{"formula": "CuFr2Cl5", "sg": "P4/mmm, tetragonal", "xc": "PBEsol", "calculated electronic band gap [eV]": 0.00}
{"formula": "TlLaO3", "sg": "P63/mmc, hexagonal", "xc": "LDA", "calculated electronic band gap [eV]": 1.18}
{"formula": "Ga4In2PAs5", "sg": "Pmm2, orthorhombic", "case": "ε_[001] = -3.6%, uniaxial", "xc": "HSE06", "calculated electronic band gap [eV]": 1.02}
{"formula": "ZnRh2Ir", "sg": "Cmmm, orthorhombic", "xc": "HSE12", "calculated electronic band gap [eV]": 0.00}
{"formula": "KBrCl2", "sg": "R-3m", "xc": "vdW-DF2", "remark": "doubtful: it relaxed to a cell whose proportions differ from the given one's by over 8%", "calculated electronic band gap [eV]": 1.78}
{"formula": "aluminium thiophosphate", "sg": "I222, orthorhombic", "xc": "LDA", "calculated electronic band gap [eV]": 2.25}
{"formula": "ordered Cd0.5Hg0.5S0.5Se0.5", "sg": "R3m, rhombohedral", "xc": "r²SCAN", "remark": "doubtful: the gap is so narrow that the bands may be crossed or inverted", "calculated electronic band gap [eV]": 0.12}
{"formula": "ordered Cd0.75Mg0.25Se0.75Te0.25", "sg": "P3m1, trigonal", "xc": "LDA", "calculated electronic band gap [eV]": 0.55}
{"formula": "Rb3Sc3TeSe5", "sg": "Cm", "xc": "DD-r2SCANH", "calculated electronic band gap [eV]": 2.65}
{"formula": "Be4Se3O", "sg": "P-43m", "case": "+2% uniaxial strain along [110]", "xc": "LDA", "calculated electronic band gap [eV]": 1.36}
{"formula": "AlZn2PdLa", "sg": "Imm2, orthorhombic", "xc": "HSEsol", "calculated electronic band gap [eV]": 0.00}
{"formula": "InScGaB2N5", "sg": "Cm", "xc": "HSE06", "calculated electronic band gap [eV]": 2.64}
{"formula": "PbHgS", "sg": "P3m1, trigonal", "xc": "HSE12s", "remark": "doubtful: it relaxed to a cell whose proportions differ from the given one's by over 8%", "calculated electronic band gap [eV]": 0.95}
{"formula": "SrSb2SnO6", "sg": "R3", "case": "at 4 GPa", "xc": "r2SCAN+SOC", "calculated electronic band gap [eV]": 3.03}
{"formula": "AlNiFeTa", "sg": "I-4m2, tetragonal", "xc": "r²SCAN", "calculated electronic band gap [eV]": 0.00}
{"formula": "MoW2GeC4", "sg": "P3m1, trigonal", "case": "biaxially strained by -1% in the (11-20) plane", "xc": "PBEsol", "calculated electronic band gap [eV]": 0.00}